DFT results

DFT (r2SCAN) predicts that the (110) surface of Ag5Al4 in I4/mmm (12.3 Å film) has a WF of 4.47 eV.
DFT (PBEsol) gives a Nb-for-Ti substitution (8-fold site) in pentatitanium trisilicide in #193 (sublattice concentration 1/30) an average DOS within approximately ±0.4 eV of the Fermi level of 0.689 states/eV per atom.
DFT (r2SCAN) predicts that Nb5VCoRh in #25 has a bulk modulus of 208 GPa.
r²SCAN+D3(BJ)-ATM+SOC gives HfTaNb in #156 an average DOS within approximately ±0.4 eV of the Fermi level of 1.217 states/eV per atom.
DFT (r2SCAN) gives PdCuSn in #129 a cell parameter a of 3.932 angstrom, a lattice parameter c of 6.512 angstrom, a ρ_calc of 9.522 g/cm^3, a mean nearest-neighbour distance of 2.683 angstrom and a mean interatomic distance between palladium and its 9 nearest neighbouring atoms of 2.725 angstrom.
SevenNet-l3i5 (machine-learned potential) predicts that IrPTe(001) surface in #14 (12.1 Å thick film) has a surface energy of 0.63 J/m2.
hybrid DFT (HSE06) gives the (010) surface of Fe2C in Pbcm (9.7 Å film) an average DOS within approximately ±0.2 eV of the Fermi level of 0.183 states/eV per atom, a spin polarization near the Fermi level of -24.05 % and a maximum atom-resolved spin moment of 3.116 μ_B.
DFT (LDA) predicts that a nanosheet of Bi2S2Te in #160 (2 ML) (remark: doubtful) has an ionisation energy of 6.48 eV.